Crystal & Symmetry & Case & Functional & Vacuum work function [eV] \\
\hline
CeRuB2(001) & Pnma, No. 62 & Ce-terminated, with Ru beneath & DFT-r2SCAN & 3.1 \\
Hf$_2$Te & C2/m & (20-1) slab, Te-terminated, with Hf and Hf beneath & DFT-r2SCAN & 4.0 \\
eta-Fe$_3$Nb$_3$N & - & (110) slab, Nb$_2$Fe$_3$N-terminated, with Fe beneath & DFT-r2SCAN & 3.8 \\
Cr$_2$Zr & Cmcm & (110) slab, Zr$_2$Cr-terminated, with 2 Cr beneath & DFT-r2SCAN & 3.8 \\
SnZn$_5$Sc$_6$ & Cmmm & (001) slab, terminated by 3 Sc, with 3 Zn beneath & DFT-r2SCAN & 3.2 \\
ScZn2 & P63/mmc & (10-11) surface, ending in ScZn over Zn & DFT-r2SCAN & 3.8 \\
Ga$_2$Mn$_2$Ge & C2/m & (201) slab, Ga-terminated, with Mn beneath & DFT-r2SCAN & 4.3 \\
AlAg$_3$Ca$_3$ & C2/m & (100) slab, Ca-terminated, with Ag beneath & DFT-r2SCAN & 2.9 \\
Pd5SbAs & P4/mmm & (100) surface, ending in Pd3As over Pd2Sb & DFT-r2SCAN & 4.8 \\
ZnLa$_3$N & R-3c & (0001) slab, terminated by half a plane of N, with La$_3$Zn beneath & r2SCAN+rVV10 & 3.1 \\
Sn$_2$Pd & I4$_1$/acd & (001) slab, terminated by half a plane of Pd, with 2 Sn beneath & DFT-r2SCAN & 4.2 \\
CoNdSi$_3$ & I4mm & (101) slab, Si-terminated, with Si and Co beneath & DFT-r2SCAN & 4.8 \\